HSE06 gives trigonal ZrSnPtS6 [P3m1] a theoretical electronic band gap of 1.35 eV.
r2SCAN gives cubic SrCaAgBi [F-43m] (remark: doubtful: the gap is so narrow that the bands may be crossed or inverted) a theoretical electronic band gap of 0.12 eV.